{"compound": "Rh3ScY2", "space_group": "P4/mmm, tetragonal", "method": "PBEsol", "V/N [Å^3/atom]": 18.3}
{"compound": "(100)-oriented Os2PuSi2 surface", "space_group": "I4/mmm, tetragonal", "system": "8.2 Å slab", "method": "PBEsol+SOC", "surface energy [J/m2]": 2.55}
{"compound": "SnZrS3Se", "space_group": "P3m1, trigonal", "system": "lead at the tin position (site 1 of 2), 1 out of 6", "method": "LDA", "remark": "doubtful: it includes the strain energy of another functional's geometry", "substitution energy [eV]": 1.28}
{"compound": "Ga5In2AlAs7Sb", "space_group": "Pm, monoclinic", "method": "MACE-MPA-0+D3(BJ) (machine-learned potential)", "bulk modulus [GPa]": 63}
{"compound": "Ni5SbGe2S8", "space_group": "P-42m, tetragonal", "system": "pair in the middle configuration", "method": "r2SCAN", "N(E) within ~0.4 eV of EF [states/eV per atom]": 0.715}
{"compound": "WMnBaO6", "space_group": "P312, trigonal", "method": "TASK", "remark": "doubtful", "conduction-band effective mass [m_0]": 2.73}
{"compound": "ReMo3WS10", "space_group": "Cm, monoclinic", "system": "freestanding sheet, N = 2 layers", "method": "rev-vdW-DF2", "N(E) within ~0.2 eV of EF [states/eV per atom]": 0.379}
{"compound": "Sn6CuAu3Pd2", "space_group": "P-3m1, trigonal", "method": "PBEsol", "lowest optical-branch frequency at the BZ center (negative for an imaginary mode) [cm⁻¹]": 37.56}
{"compound": "MgZnMo2O8", "space_group": "P2", "method": "HSE06", "mass density [g/cc]": 5.187, "mean nearest-neighbour (NN) spacing [angstrom]": 1.843, "average distance from Zn to its 6 nearest neighbors [angstrom]": 2.129, "average distance from Mg to its 6 nearest neighbors [angstrom]": 2.108}
{"compound": "Rh2KP2", "space_group": "I4/mmm, tetragonal", "method": "WC", "formation energy from the elements [eV/atom]": -0.75}
{"compound": "Hf3PTe3", "space_group": "P21/m", "system": "neutral Hf vacancy (12-fold site), 28-atom cell", "method": "PBEsol", "N(E) within ~0.4 eV of EF [states/eV per atom]": 0.406}
{"compound": "(010)-oriented ZrCa2O4 surface", "space_group": "Pbam, orthorhombic", "system": "14.7 Å slab", "method": "r2SCAN", "surface energy [J/m2]": 1.27}